{"formula": "BeP₂", "sg": "C2/c", "case": "Al substituting for P (AlP) (site 1 of 5), 1/16 substitution", "xc": "PBEsol", "remark": "doubtful", "net spin moment of the cell [μB]": 0.222, "largest spin moment on one atom [μB]": 0.031}
{"formula": "chalcostibite CuSbS₂", "sg": "Pnma", "case": "Mn substituting for Sb (MnSb), 1/8 substitution", "xc": "PBEsol", "net spin moment of the cell [μB]": 4, "largest spin moment on one atom [μB]": 3.587}
{"formula": "AgBaF₅", "sg": "P1̄", "case": "neutral missing F atom (VF) (site 3 of 5), supercell size: 28 atoms", "xc": "r2SCAN+D3(BJ)", "net spin moment of the cell [μB]": 1}
{"formula": "chalcopyrite AlCuTe₂", "case": "Fe substituting for Cu (FeCu), 1/8 substitution", "xc": "vdW-DF2", "net spin moment of the cell [μB]": 3.001, "largest spin moment on one atom [μB]": 2.565}
{"formula": "KYIn2Cl6", "sg": "R3", "case": "Cd substituting for In (site 2 of 2), 1 in 6", "xc": "LDA", "net spin moment of the cell [μB]": 0.977, "largest spin moment on one atom [μB]": 0.254}
{"formula": "MnSe", "sg": "I-4m2", "case": "Cu substituting for Mn, 1 in 16", "xc": "LDA", "net spin moment of the cell [μB]": 4, "largest spin moment on one atom [μB]": 4.527}
{"formula": "γ-GaSe", "case": "W substituting for Se (WSe) (site 1 of 2), 1/14 substitution", "xc": "LDA", "net spin moment of the cell [μB]": 2, "largest spin moment on one atom [μB]": 1.719}
{"formula": "chalcopyrite ZnSnP2", "sg": "I-42d", "case": "Si substituting for P, 1 in 16", "xc": "N12", "remark": "doubtful", "net spin moment of the cell [μB]": 0.167, "largest spin moment on one atom [μB]": 0.027}
{"formula": "NiBaSe₂O₈", "sg": "R3̄", "case": "Br substituting for O (BrO) (3-fold site), 1/32 substitution", "xc": "r2SCAN+rVV10", "net spin moment of the cell [μB]": 9, "largest spin moment on one atom [μB]": 1.715}
{"formula": "BeTi", "sg": "Pm-3m", "case": "Cu substituting for Ti, 1 in 32", "xc": "r2SCAN+rVV10", "remark": "doubtful", "net spin moment of the cell [μB]": 0.973, "largest spin moment on one atom [μB]": 0.127}
{"formula": "chalcopyrite GaCuTe₂", "case": "Mn substituting for Cu (MnCu), 1/8 substitution", "xc": "v2-sregTM", "net spin moment of the cell [μB]": 4.066, "largest spin moment on one atom [μB]": 3.956}
{"formula": "Tl₂GeS₃", "sg": "P1̄", "case": "Nb substituting for Ge (NbGe), 1/6 substitution", "xc": "vdW-DF", "net spin moment of the cell [μB]": 1, "largest spin moment on one atom [μB]": 0.654}
{"formula": "TaBiBa₂O₆", "sg": "R3̄", "case": "Ni substituting for Bi (NiBi), 1/4 substitution", "xc": "r2SCAN", "remark": "doubtful: the moment doesn't fit the electron count, so bands are partly filled on this k-mesh", "net spin moment of the cell [μB]": 2.25, "largest spin moment on one atom [μB]": 1.725}
{"formula": "monoclinic IrBaO₃", "sg": "C2/m", "case": "Au substituting for Ir (AuIr) (site 4 of 4), 1/6 substitution", "xc": "HISS", "net spin moment of the cell [μB]": 4, "largest spin moment on one atom [μB]": 0.922}
{"formula": "Ni₅Ba₆O₁₅", "sg": "R32", "case": "Ga substituting for Ni (GaNi) (site 2 of 3), 1/5 substitution", "xc": "SCAN+rVV10", "net spin moment of the cell [μB]": 1, "largest spin moment on one atom [μB]": 0.545}
{"formula": "Cr₅CsS₈", "sg": "C2/m", "case": "neutral missing Cr atom (VCr) (site 3 of 3), supercell size: 28 atoms", "xc": "PBEsol", "remark": "not the ground state", "net spin moment of the cell [μB]": 24, "largest spin moment on one atom [μB]": 2.654}